DFT results

1. TiN(111) with 1 ML O on the next N sites, H on 1/3 of the O, and adsorbed Si2H6, molecular adsorption, coverage 1.08 nm⁻²: r²SCAN+rVV10 (remark: an idealized termination) shortest nonbonded distance from adsorbate H to surface H 1.99 Å, largest change in Si-Si bond length on adsorption 0.007 Å, largest change in Si-H bond length on adsorption 0.003 Å
2. Si(100)-(2×1):H,OH with one of each on every dimer and all OH along the same edge of the row, O atom (in C2HF3O2; bonded to H and C) of reacted CF3COOH (inserted into a surface Si-Si bond), at a coverage of 0.85/nm²: HSE06 ΔSCF on r²SCAN+rVV10 geometries (remark: other products may be lower) core-level O 1s binding energy (from the vacuum level of the adsorbate-free surface, calibrated to one measured line) 537.74 eV
3. first transition state in the aqueous cleavage of the Ti-O bond of Ti(OH)3-OSi(OH)3 (a cluster model of a silicate of Ti) by HF with H3O⁺, 3 further explicit waters, etchant at 1 mol/L, its parts already together, a path on which the metal first binds the new group; at this point: Ti-F forms and H transfer: ωB97M-V/SMD//B3LYP-D4 Ti-O Wiberg bond order (bond to the leaving group) 0.77, intrinsic atomic orbital charge on the central Ti 1.51 e, intrinsic atomic orbital charge on the leaving O -0.92 e, Ti-F Wiberg bond order (forming bond) 0.24
4. gaseous CoBr(CO)3, name: bromotricarbonylcobalt: ωB97M-V//ωB97X-D3(BJ) (remark: a ground state's spin is unsure) ground-state spin multiplicity 3
5. bare RuAl (110) substrate, Si atom (in SiH; bonded to H, and to 2 Ru of the surface) of reacted SiH2 (split into SiH (on Ru) and H (on Ru)), at a coverage of 1.00/nm²: RPBE ΔSCF on r²SCAN+rVV10 geometries (remark: its lab check passed, but had no case like this; other products may be lower) core-level Si 2p3/2 binding energy (from the Fermi level, calibrated to one measured line) 99.24 eV
6. polar orthorhombic HfO2 in Pca2_1, orthorhombic, O self-interstitial (O_i), charge +1, spin 1/2, about C1 symmetry, nucleus: O with 1 O at 1.32 Å and 3 Hf at 2.15 to 2.85 Å, part of the defect, 1.32 Å from the atom with the most spin: HSE (remark: this charge is never the stable one; the electron may be partly the host's own) principal ¹⁷O hyperfine value (smallest in size) 31.2 MHz, principal ¹⁷O hyperfine value (middle in size) 35.2 MHz, principal ¹⁷O hyperfine value (largest in size) -162 MHz, core-polarization part of the isotropic ¹⁷O hyperfine coupling 52.7 MHz
7. elementary step NH(ads) + O(ads) → OH(ads) + N(ads) on Ru(0001): harmonic transition-state theory on rev-vdW-DF2 (remark: this method missed its lab check on barriers) log10 of the forward rate constant in s⁻¹ (200 °C, per site at unit coverages) -3.6, log10 of the forward rate constant in s⁻¹ (300 °C, per site at unit coverages) -0.6, log10 of the forward rate constant in s⁻¹ (400 °C, per site at unit coverages) 1.5, log10 of the backward rate constant in s⁻¹ (300 °C, per site at unit coverages) 3.5
8. interstitial hydrogen near the Si(001)/SiO2 interface (model 2), 0.1 Å into Si from interface 2, 2 Si bonds at q = +1, 1 Si bonds at q = -1: r²SCAN (remark: one site in one model; includes a wider rearrangement of the stack; the same calculation in HSE06 missed its lab check) effective correlation energy U (charge 0) 0.26 eV
9. gas-phase reaction SeCl(OMe) → SeCl + OMe: ωB97M(2)//PBE0-D3(BJ) (remark: not checked against measurements) bond dissociation enthalpy at 298 K 235.6 kJ/mol
10. Ruddlesden-Popper-type Ba4Zr3O10, stress-free, space group I4/mmm, the ideal Ruddlesden-Popper cell's axes a ≤ b, single domain at 0 K and fixed strain: r²SCAN+rVV10 with PBEsol's Born charges and ε∞ lowest principal static permittivity 27.5, middle principal static permittivity 44.6, highest principal static permittivity 44.8
11. an isolated pair of neutral Be and Cu atoms, lowest electronic state found, head-on collision, by centre-of-mass energy: scalar-relativistic PBE0 (remark: not checked against measurements) distance of closest approach (at 1 eV) 1.483 Å, distance of closest approach (at 3 eV) 1.355 Å, distance of closest approach (at 10 eV) 1.129 Å, distance of closest approach (at 30 eV) 0.894 Å, distance of closest approach (at 100 eV) 0.665 Å, distance of closest approach (at 300 eV) 0.4736 Å
12. [VO(C3H2O4)(OH)(H2O)2](aq), distorted octahedral, singlet, ligand bound by 2 carboxyl O; ligand, in any protonation state: malonate: ωB97M-V/SMD//B3LYP-D4 with no outer waters HOMO energy -10.375 eV, LUMO energy (may be a diffuse state) -1.324 eV, continuum solvation energy -157.5 kJ/mol, dipole moment 13.89 D
13. clean copper (111) surface, benzaldehyde adsorbed, 0.88 nm² supercell: r²SCAN+rVV10 molecular adsorption energy (negative if bound) -1.09 eV
14. metal-insulator-metal stack of monoclinic (010) HfO2 with (001) TiN electrodes and an additional oxygen dose of 3.7 × 10¹⁴ atoms/cm², Hf atom (bonded to 7 O at 2.16 to 2.30 Å and 1 C at 2.25 Å; bonded to the added C; 3.1 Å into the monoclinic HfO2(010) from the electrode's outer plane) at C on O's site (2.2 Å into the monoclinic HfO2(010) from the electrode's outer plane) in a stack: LAK ΔSCF on r²SCAN geometries (remark: atoms' shifts narrowly missed their lab check; one small model of the interface; without the defect, a final state screened by an electron from the metal, up to 1 eV under the poorly screened one; the frozen core made Hf's shifts 21% too large in test molecules) core-level Hf 4f binding-energy shift (relative to the same atom without the defect) -0.51 eV
15. isomerization of adsorbed cyclo[BBB] to adsorbed open-chain BBB on the (211) surface of rhodium: optB88-vdW//rev-vdW-DF2 (remark: not checked against measurements; the surface itself rearranges) reaction energy (each species adsorbed separately) -0.83 eV
16. gas-phase dissociation WF5(NEt2) → WF4(NEt2) + F: ωB97M-V//ωB97X-D3(BJ) (remark: not checked against measurements) bond dissociation energy at 0 K 4.35 eV
17. an isolated pair of neutral Sn and Ir atoms, lowest electronic state found, spin-unrestricted: scalar-relativistic Hartree-Fock (remark: unlike r2SCAN's) net number of unpaired spins (1 Å apart) 3, net number of unpaired spins (1.1 Å apart) 3, net number of unpaired spins (1.2 Å apart) 3
18. O interstitial in amorphous In-Zn-O (In:Zn = 1:5), at a site where it rests at charge 0 as a peroxide ion, with O bonded to Zn at 1.99 Å, In at 2.21 Å, and O bonded to Zn at 2.03 Å, In at 2.20 Å, In at 2.47 Å, Fermi level at the conduction band minimum, against ½O2: DD-PBE0 (remark: a learned potential made the glass; not checked against measurements, and a related check on crystals missed; a single hole may be bound too weakly; one site in one model; includes a lasting rearrangement of the glass) formation energy (charge -1) 0.12 eV
19. amorphous In-Ga oxide (In:Ga = 3:1), In atom (bonded to 6 O; to 5 O without the defect; 2.82 Å from the defect) at interstitial H (charge -1; as a hydroxyl; nearest metals In at 2.6 Å, In at 2.8 Å, In at 2.8 Å, In at 2.9 Å and Ga at 3.0 Å): LAK on r²SCAN geometries (remark: such values missed their lab check, which had only other elements; a learned potential made the glass; the structure isn't a minimum in HSE06; it may ionize in a larger cell; metals trap two of the electrons, and in HSE06 such forms are almost never as stable as charge +1; includes a lasting rearrangement of the glass) quadrupole coupling C_Q of ¹¹⁵In -52 MHz
20. Si2Ti in Fddd, orthorhombic, P bound to the Si vacancy, P adjacent to 5 Ti and 9 Si, including the cost of creating the vacancy, PH3 as P source with H2 as by-product, elemental reservoir for the removed Si: PBEsol on rescaled r²SCAN geometries (remark: not checked against measurements) solution energy (without zero-point energy) -0.55 eV, solution energy (with zero-point energy from r2SCAN) -0.74 eV
21. CH(ads) on PtSi(011) (b < a < c setting) with outermost Si layer: RPBE//rev-vdW-DF2 (remark: the same calculation in rev-vdW-DF2 missed its lab check; the surface itself rearranges) formation energy (against CH4(g) and H2(g)) 2.36 eV
22. gas-phase reaction SiHF3 → SiF3 + H: a collision-limit estimate on PBE0-D3(BJ) with Lindemann falloff (remark: not checked against measurements) log10 of an upper bound on the rate constant in s⁻¹ (300 °C, in 100 Pa of N2) -21.0
23. the reaction CH3NH* → CH3N* + H* on Al/Rh-terminated RhAl(110): rev-vdW-DF2 (remark: this method missed its lab check) activation barrier from the adsorbed reactant 0.84 eV
24. V_O near the a-SiO2/a-InGaZnO4 interface, site in the amorphous InGaZnO4 film, 2.2 Å off interface 2, bonds to 1 gallium and 2 zinc: TASK (remark: one site in one model; a metastable level in HSE06; the same calculation in HSE06 missed its lab check) transition level above valence band of amorphous InGaZnO4 (+1/0) 1.37 eV